Simulation summary

When the extrinsic-type stacking fault on the (111) plane of gallium(III) phosphide [#216] is calculated with HSE06 on r²SCAN geometries (remark: not checked against measurements), the fault energy is 35.8 mJ/m². We ran HSE06 hybrid DFT on Si dangling bond back-bonded to two N and one O near the Si4O5N2/Si(001) interface (1.9 Å into the amorphous Si4O5N2 from interface 1, total charge 0, reaction: Si• + H2O → Si-OH + H) (remark: one path at one site in one model; an end point may not be fully relaxed; not checked against measurements) and found that its energy of the final state relative to the neutral dangling bond alone and H2O in the gas is -0.26 eV.